Simulation summary

| Compound | Symmetry | Theory | Remark | Formation energy per atom [eV/atom] |
|---|---|---|---|---|
| Cr₂PbO₅ | P2₁/m, #11 | DFT (r2SCAN) | not the ground state | -1.86 |
| NbYSe₄ | I4₁/a, #88 | hybrid DFT (HSE06) | - | -1.16 |
| Ba2Zn7Cd | P-4m2 | DFT (r2SCAN) | - | -0.20 |
| Ga₂ZnY₉ | Cmmm, #65 | hybrid DFT (HSE06) | - | -0.29 |
| ZnPt₅ | P4/mmm, #123 | vdW-DF-C09 | - | -0.20 |
| GaZnSiN₃ | Cc, #9 | MACE-MPA-0 (machine-learned potential) | - | -0.73 |
| Co4Cu | I4/m | DFT (r2SCAN) | - | 0.07 |
| Cr₇Si | I4/mmm, #139 | DFT (r2SCAN) | doubtful: the reference from which the result counts may be unsound | 0.12 |
| Ni₂AgCr | F222, #22 | DFT (PBEsol) | - | 0.28 |
| IrAg₂Br₆ | Fm3̄m, #225 | AM05 | - | -0.03 |
| HgMn₄O₅ | I4/m, #87 | DFT (PBEsol) | - | -1.04 |
| Ti₂TaHfO₈ | C2/m, #12 | DFT (r2SCAN) | - | -3.39 |
| Bi₄Ag₂Mg₂Sr₃ | P3̄m1, #164 | PET-MAD-S 1.6 (machine-learned potential) | - | -0.74 |
| Zr₄As₃O | Cmmm, #65 | SevenNet-l3i5 (machine-learned potential) | - | -1.32 |
| Ta3WCN2 | Imm2 | revTPSS | doubtful: it includes the strain energy of another functional's geometry | -0.70 |
| ZnLaMg₂Sb₃ | P6₃/mmc, #194 | PET-OMAD-S+D3(BJ) (machine-learned potential) | - | -0.46 |
| ordered Al₂Sn₀.₅Si₀.₅Se | I4̄, #82 | PET-OMat-S (machine-learned potential) | - | -0.25 |
| NiPt₂Ge₃ | R3m, #160 | PET-OMat-S (machine-learned potential) | - | -0.28 |
| SrLi2Se2 | C2/c | DFT (PBEsol) | - | -1.47 |
| ordered Sr₀.₅Ca₀.₅Sn₂O₅ | P1, #1 | DFT (PBEsol) | - | -2.07 |
| GaW₃C₂ | P6₃/mmc, #194 | r2SCAN+rVV10 | doubtful: it includes the strain energy of another functional's geometry | 0.17 |
| Nb₃Te₂ | I4/mmm, #139 | r2SCAN+rVV10 | doubtful: it includes the strain energy of another functional's geometry | -0.41 |
| Zr5WZn2 | I4/mmm | PET-OMAD-S (machine-learned potential) | - | -0.08 |
| Ga₂CoFeV₂Mo₂ | P4̄m2, #115 | BEEF-vdW | doubtful: it includes the strain energy of another functional's geometry | 0.03 |
| TiZrSi | P6̄2m, #189 | DFT (r2SCAN) | - | -0.85 |
| TlFeH6 | R-3 | DFT-LDA | not the ground state; doubtful: it includes the strain energy of another functional's geometry | 0.36 |
| Ni₃PdGe₂ | P4mm, #99 | PET-OMat-S (machine-learned potential) | - | -0.34 |
| Zn₇PbS₇Se | P3m1, #156 | PBEsol+D3(BJ) | - | -0.76 |
| AgSeO3 | P21/m | SevenNet-0 (machine-learned potential) | - | -0.44 |
| ScSi2 | Cmcm | DFT (r2SCAN) | - | -0.51 |
| CaNa₂Br₄ | I4/mmm, #139 | hybrid DFT (HSE06) | - | -1.83 |
| Mg₆S₂SeTe₃ | P3m1, #156 | DFT (PBEsol) | - | -1.04 |